GGA-PBEsol gives orthorhombic IrAl$_{2}$ [Immm, No. 71] a bulk elastic modulus of 193 GPa.
SevenNet-0 (machine-learned potential) gives ZrTi2NbN4 [P4/mmm] a bulk elastic modulus of 288 GPa.
PET-OMAD-S (machine-learned potential) gives tetragonal ordered CdS$_{0.25}$Se$_{0.5}$Te$_{0.25}$ [P-4m2, No. 115] a bulk elastic modulus of 50 GPa.
HSE gives MnIrTe [F-43m] a bulk elastic modulus of 125 GPa.
EAM (force field) gives tetragonal NiCu$_{2}$Al [I4/mmm, No. 139] (remark: doubtful: it relaxed to a cell whose proportions differ from the given one's by over 8%) a bulk elastic modulus of 75 GPa.
MACE-MPA-0+D3(BJ) (machine-learned potential) gives monoclinic Sb$_{2}$SO$_{6}$ [C2/c, No. 15] a bulk elastic modulus of 37 GPa.
SevenNet-l3i5 (machine-learned potential) predicts that rhombohedral Cd$_{2}$Ga$_{2}$O$_{5}$ [R3m, No. 160] has a bulk elastic modulus of 135 GPa.
PET-MAD-S 1.6 (machine-learned potential) predicts that tetragonal ZnAl$_{2}$SnN$_{4}$ [I-42m, No. 121] has a bulk elastic modulus of 177 GPa.
PET-OMAD-S (machine-learned potential) predicts that hexagonal Ca$_{3}$CuAl$_{3}$Sn$_{2}$ [P-62m, No. 189] has a bulk elastic modulus of 55 GPa.
PET-OMAD-S+D3(BJ) (machine-learned potential) predicts that InGaAl4Te6 [Cm] has a bulk elastic modulus of 30 GPa.
PET-OMAD-S (machine-learned potential) predicts that triclinic In$_{4}$Ga$_{2}$AsP$_{3}$Sb$_{2}$ [P1, No. 1] has a bulk elastic modulus of 56 GPa.
PET-OMAD-S (machine-learned potential) predicts that tetragonal Y$_{2}$PdRh [P4/mmm, No. 123] has a bulk elastic modulus of 100 GPa.
HSE predicts that tetragonal Mg$_{3}$Cu$_{2}$Sn [P4/mmm, No. 123] has a bulk elastic modulus of 56 GPa.
GGA-PBEsol gives tetragonal Co$_{2}$Ni$_{4}$In$_{2}$BC [I4/mmm, No. 139] a bulk elastic modulus of 203 GPa.
PET-OMat-S (machine-learned potential) gives hexagonal Ti$_{6}$PtAs$_{2}$ [P-62m, No. 189] a bulk elastic modulus of 137 GPa.
GGA-PBEsol gives monoclinic Rb$_{2}$TlInO$_{4}$ [P2/m, No. 10] a bulk elastic modulus of 87 GPa.
HSE06+D3(BJ) predicts that monoclinic In$_{6}$Te$_{5}$S [Cm, No. 8] has a bulk elastic modulus of 28 GPa.
GGA-PBEsol gives TlHF2 [R-3m] a bulk elastic modulus of 24 GPa.
GGA-PBEsol predicts that cubic ZrAgZn$_{2}$ [Fm-3m, No. 225] has a bulk elastic modulus of 120 GPa.
GGA-PBEsol predicts that Sr3CaS3O [Amm2] has a bulk elastic modulus of 39 GPa.
GGA-PBEsol predicts that rhombohedral CuInSn$_{2}$O$_{6}$ [R3, No. 146] has a bulk elastic modulus of 131 GPa.
r²SCAN gives Cs2RbGaF6 [C2/m] a bulk elastic modulus of 39 GPa.
HSE gives tetragonal ZrMoN [P4/nmm, No. 129] a bulk elastic modulus of 269 GPa.
r²SCAN predicts that cubic Au$_{3}$TaSe$_{4}$ [P-43m, No. 215] has a bulk elastic modulus of 33 GPa.